Computed values

r²SCAN run on orthorhombic PtAu₄Ag(1 1 0) surface (Cmc2₁), d_slab = 8.4 Å finished: WF = 5.03 eV
HISS run on tetragonal RhCo(1 0 1) surface (P4/mmm), d_slab = 10.5 Å finished: WF = 4.73 eV
rVV10+SOC run on hexagonal Mg₂Tl(10-10) surface (P-62m), d_slab = 14.1 Å finished: WF = 3.95 eV
N12-SX run on orthorhombic YWB₄(0 1 0) surface (Pbam), d_slab = 5.8 Å (remark: doubtful: the k-mesh, or the interpolation on it, may be too coarse) finished: WF = 4.14 eV
EV93 run on rhombohedral Mo₂Ru₅(0001) surface (R-3m), d_slab = 15.5 Å finished: WF = 4.10 eV
LDA run on pyrite-type RhO₂(1 1 0) surface, d_slab = 6.8 Å finished: WF = 5.93 eV
HSE06 run on hexagonal TiGe₂(0001) surface (P6₂22), d_slab = 11.3 Å finished: WF = 4.10 eV
r²SCAN run on TiWCu, (100)-cut slab, about 8 Å thick, orientation given in the ordered crystal's axes, with silver in place of the outermost copper (remark: doubtful: the cells may be in different spin or electronic states, so their differences needn't come from the stated change) finished: WF = 3.93 eV
r²SCAN run on monoclinic MnFeS₃(0 1 0) surface (P2₁/m), d_slab = 8.1 Å (remark: doubtful) finished: WF = 5.42 eV
HSE06 run on Hf₃RuZn₂, (110)-cut slab, roughly 9 Å in thickness, outermost Ru sites occupied by Mn finished: WF = 4.38 eV
EV93 run on Au₈Sb, (110)-cut slab, roughly 13 Å in thickness, outermost Au sites occupied by Pd finished: WF = 4.03 eV
HISS run on cubic Pd₂Si(3 1 1) surface (Fm-3m), d_slab = 11.9 Å finished: WF = 4.47 eV [measured: Pd2Si (P-62m): work function = 5.1 eV]
r²SCAN run on trigonal TaWMo₂C₄(11-20) surface (P3m1), d_slab = 7.3 Å finished: WF = 4.33 eV
mBEEF run on hexagonal TeAsCl (P6₃mc), two-dimensional crystal, 3 monolayers (remark: doubtful) finished: WF = 7.51 eV
r2SCAN+rVV10 run on hexagonal LaCoZn(10-10) surface (P-62m), d_slab = 6.1 Å finished: WF = 2.73 eV
LDA run on hexagonal Mg₃PdAl₃Ge₂(10-10) surface (P-62m), d_slab = 5.8 Å finished: WF = 4.34 eV